First-principles data

O atom in an interstitial position near the boundary between orthorhombic HfO₂(100) and amorphous SiO₂, 0.1 Å into the orthorhombic HfO2 from interface 1, bonded to 4 Hf at charge +1, bonded to 3 Hf at charge -2; HSE06 hybrid DFT (remark: one site in one model; the defect moves or rebonds away from this site; this method missed its lab check; includes rebonding); vertical +1 → 0 transition level above the valence band maximum of orthorhombic HfO₂ 3.41 eV; Franck-Condon shift in the final state of the +1 → 0 charge transition 1.76 eV; 1D configuration coordinate offset ΔQ, charge states +1/0 6.3 amu^½ Å